Simulation summary

compound  symmetry  case  functional  remark  result
TiSi2  Cmcm  interstitial He, most stable site, He next to 5 Si  r2SCAN meta-GGA  -  Bader charge on He -0.20 e; Bader atomic volume of helium 3.8 Å³
amorphous TiSi2O6 network  -  one He atom, lowest-energy interstitial site of one cell, centre 2.98 Å from the nearest pristine host atom, shortest contact with the host He···O 2.98 Å, static configuration  r2SCAN+rVV10  a learned potential made the glass  Bader charge on He -0.01 e; maximum atomic displacement of the glass 0.02 Å; strain energy of the glass network 0.00 eV
amorphous Hf2Si2O5N2  -  one He atom, at one cell's lowest site, centred 2.55 Å from the nearest atom of the undisturbed glass, closest contact He to O 2.59 Å, at rest  r2SCAN+rVV10  a learned potential made the glass; a structure isn't fully relaxed  Bader charge on He -0.02 e; maximum atomic displacement of the glass 0.03 Å; strain energy of the glass network 0.00 eV
TiC  Fm-3m, no. 225  He_i, most stable configuration, He on the site of a displaced C atom, 6 Ti and 4 C neighboring He, host C left off lattice positions  r2SCAN meta-GGA  -  Bader charge on He -0.11 e; Bader atomic volume of helium 5.2 Å³
MoN  Pnma  He migration by the interstitial mechanism, at the highest saddle for diffusion along [010], He next to 2 Mo and 2 N  r2SCAN meta-GGA  -  Bader charge on He -0.08 e; Bader atomic volume of helium 3.3 Å³